Computed values

Co2PdFe9 (No. 123)
functional: r²SCAN
E_form: -0.09 eV/atom

ScGeIO6 (No. 149)
functional: WC
remark: doubtful: it relaxed to a cell whose proportions differ from the given one's by over 8%
E_form: -1.43 eV/atom

CsCuSe (No. 194)
functional: LDA
E_form: -0.68 eV/atom

ordered Sr0.5Ca0.5RhO3 (No. 12)
functional: HSE06
E_form: -1.69 eV/atom

KBiNb2O6 (No. 121)
functional: PBEsol
E_form: -2.24 eV/atom

NbMnNiAl (No. 216)
functional: RPA@PBEsol
remark: doubtful: it includes the strain energy of another functional's geometry
E_form: -0.27 eV/atom

SrPdAs (P-6m2)
functional: PBEsol
E_form: -0.96 eV/atom

Sc3Hf2ZrIr6 (No. 65)
functional: r2SCAN+SOC
E_form: -1.03 eV/atom

CaY2Au2AgIn3 (No. 8)
functional: r2SCAN+rVV10+SOC
remark: doubtful: it includes the strain energy of another functional's geometry
E_form: -0.76 eV/atom

Ru2VO6 (No. 65)
functional: r²SCAN
E_form: -1.64 eV/atom

TaHfC2 (No. 12)
functional: LDA
E_form: -0.94 eV/atom

CsNbCl3 (No. 194)
functional: LDA
remark: doubtful: it includes the strain energy of another functional's geometry
E_form: -1.65 eV/atom

YMn2Ga2 (No. 139)
functional: MACE-MPA-0 (machine-learned potential)
remark: not the ground state
E_form: -0.34 eV/atom

V2IrNi2Si4 (No. 156)
functional: LDA
E_form: -0.27 eV/atom

BaO4 (No. 15)
functional: PBEsol
E_form: -1.12 eV/atom

PbCu3Te2Se2 (No. 42)
functional: PBEsol
E_form: -0.11 eV/atom

MgSiAsP (No. 5), C2 order
functional: SevenNet-0 (machine-learned potential)
E_form: -0.38 eV/atom

Ba3CaAg4Se2Te2F4 (I4mm)
functional: PBEsol+D3(BJ)
remark: doubtful: it includes the strain energy of another functional's geometry
E_form: -2.08 eV/atom

HfPdGa (No. 189)
functional: r²SCAN
E_form: -0.74 eV/atom

Mo2GaC (No. 187)
functional: HSE06
remark: doubtful: it includes the strain energy of another functional's geometry
E_form: -0.07 eV/atom

Ag3BiSe4 (I-42m)
functional: PBEsol
E_form: -0.04 eV/atom

Sr2RuRhO6 (No. 148)
functional: HSE06
remark: doubtful: it includes the strain energy of another functional's geometry
E_form: -1.86 eV/atom

Mo2Ti3Hf2N7 (No. 160)
functional: BEEF-vdW
remark: doubtful: it includes the strain energy of another functional's geometry
E_form: -1.19 eV/atom

YAuZn4 (No. 216)
functional: MACE-MPA-0 (machine-learned potential)
E_form: -0.25 eV/atom